Simulation summary

Formula & Space group & Functional & Result \\
\hline
hexagonal Sr$_{2}$AgAuGe$_{2}$ & No. 187 & DFT (r2SCAN) & D$_{calc}$ 6.74 g/cc; energy relative to competing phases 36 meV per atom; E$_{coh}$ 3.54 eV/atom; N(E$_{F}$) 0.59 per eV per atom \\
hexagonal Ti$_{2}$GeN & No. 194 & DFT (r2SCAN) & D$_{calc}$ 5.90 g/cc; N(E$_{F}$) 0.49 per eV per atom \\